Within r2SCAN+rVV10, under hydrostatic pressure, Ba₂AsBr [R-3m, No. 166] is found to have a hydrostatic bulk modulus of 29 GPa.
Within r2SCAN, under hydrostatic pressure, PbF2 [Fm-3m] is found to have a hydrostatic bulk modulus of 77 GPa.
Within r2SCAN, under hydrostatic pressure, Li₃BiBrCl₅ [P1, No. 1] is found to have a hydrostatic bulk modulus of 24 GPa.
CsCl-type TlI [Pm-3m, No. 221] was studied in r2SCAN+rVV10, under hydrostatic pressure, where its hydrostatic bulk modulus equals 23 GPa.
Within r2SCAN, under hydrostatic pressure, Li5OBr3 [Immm] is found to have a hydrostatic bulk modulus of 33 GPa.
Within r2SCAN meta-GGA, CaTiO₃ [P4/mbm, No. 127] is found to have a hydrostatic bulk modulus of 188 GPa and a maximum zone-center phonon frequency without the nonanalytic correction of 801 cm^-1.
tetragonal scheelite BiVO₄ was studied in r2SCAN+rVV10, under hydrostatic pressure, where its hydrostatic bulk modulus equals 144 GPa.
NaBi₂InO₆ [P3, No. 143] was studied in r2SCAN, under hydrostatic pressure, where its hydrostatic bulk modulus equals 102 GPa.
CsBaBi [Pnma, No. 62] was studied in r2SCAN+rVV10, under hydrostatic pressure, where its hydrostatic bulk modulus equals 17 GPa.